When Cs3(B12H12)I (R-3m) is calculated with r2SCAN shifted to the HSE06 gap, the refractive index extrapolated to infinite wavelength is 1.77, the optical dielectric constant is 3.13, the index of refraction at 589 nm is 1.80, the birefringence in the long-wavelength limit is 0.005, the birefringence at 589 nm is 0.006 and the Abbe number (ν<sub>d</sub>) is 38.

When orthorhombic Sr<sub>4</sub>CN<sub>4</sub> (Pnma) is calculated with r2SCAN shifted to the HSE06 gap, the refractive index extrapolated to infinite wavelength is 2.18, the optical dielectric constant is 4.77, the index of refraction at 589 nm is 2.36, the birefringence in the long-wavelength limit is 0.137, the birefringence at 589 nm is 0.139 and the direct absorption onset at α = 1 μm⁻¹ is 2.53 eV.

When monoclinic Ra(OH)<sub>2</sub>·H<sub>2</sub>O (P2<sub>1</sub>/m) is calculated with r2SCAN shifted to the HSE06 gap, the refractive index extrapolated to infinite wavelength is 1.63, the optical dielectric constant is 2.66, the index of refraction at 589 nm is 1.65, the birefringence in the long-wavelength limit is 0.043, the birefringence at 589 nm is 0.046 and the Abbe number (ν<sub>d</sub>) is 60.

We ran r2SCAN+rVV10 shifted to the HSE06 gap on C8H30N4O12P4 (P-1) and found that its refractive index extrapolated to infinite wavelength is 1.62, its optical dielectric constant is 2.63, its index of refraction at 589 nm is 1.64, its birefringence in the long-wavelength limit is 0.033, its birefringence at 589 nm is 0.033 and its Abbe number (ν<sub>d</sub>) is 76.

When tetragonal SiSe<sub>2</sub> (I-42d) is calculated with r2SCAN+rVV10 shifted to the HSE06 gap, the refractive index extrapolated to infinite wavelength is 2.50, the optical dielectric constant is 6.24, the index of refraction at 589 nm is 2.64, the birefringence in the long-wavelength limit is 0.085, the birefringence at 589 nm is 0.084 and the Abbe number (ν<sub>d</sub>) is 14.

When RbTaSiS5 (P-1) is calculated with r2SCAN+rVV10 shifted to the HSE06 gap, the refractive index extrapolated to infinite wavelength is 2.62, the optical dielectric constant is 6.88, the index of refraction at 589 nm is 2.67, the birefringence in the long-wavelength limit is 0.652, the birefringence at 589 nm is 0.200 and the direct absorption onset at α = 1 μm⁻¹ is 1.58 eV.

We ran r2SCAN+rVV10 shifted to the HSE06 gap on tetragonal EuCaCs<sub>2</sub>Sb<sub>2</sub> (P-4m2) and found that its refractive index extrapolated to infinite wavelength is 2.31, its optical dielectric constant is 5.33, its index of refraction at 589 nm is 2.71, its birefringence in the long-wavelength limit is 0.009, its birefringence at 589 nm is 0.051 and its direct absorption onset at α = 1 μm⁻¹ is 2.10 eV.

When monoclinic PaKGeO<sub>5</sub> (C2/c) is calculated with r2SCAN shifted to the HSE06 gap + spin-orbit coupling, the refractive index extrapolated to infinite wavelength is 1.77, the optical dielectric constant is 3.15, the index of refraction at 589 nm is 1.80, the birefringence in the long-wavelength limit is 0.054, the birefringence at 589 nm is 0.058 and the Abbe number (ν<sub>d</sub>) is 43.